Mg2BeCd2HgSe6 (space group Pm) | SCAN | theoretical lowest direct band-gap energy E_dir: 1.465 eV
Al2TeO6 (space group P-31m), +1.5% equibiaxial strain in (11-20) | DFT-PBEsol | theoretical lowest direct band-gap energy E_dir: 1.455 eV